| compound | space group | method | volume per atom [A^3/atom] |
|---|---|---|---|
| LiCa2Ga | Pmma | r2SCAN | 29 |